Simulation summary

* PbZn2S3 [#164]: MACE-MPA-0 (machine-learned potential) elastic stiffness coefficient c44 32.13 GPa, Poisson's ratio (Voigt–Reuss–Hill average) 0.351, longitudinal wave speed c_L in a polycrystal 4.089 km s⁻¹, v_t (polycrystal) 1.960 km s⁻¹, Debye temperature Θ_D from the average sound velocity 243.1 K
* PbHgSSe [#10], at p = 6 GPa: HSE06 hybrid DFT computed bandgap 0.00 eV
* MnP-type NiSi [Pnma], +6.75% shear strain between [001] and [010]: r2SCAN+rVV10 D(E) averaged from about 0.2 eV below to about 0.2 eV above E_F 0.289 states/eV per atom
* AlYC [#63]: r2SCAN meta-GGA volume 16.4 A^3/atom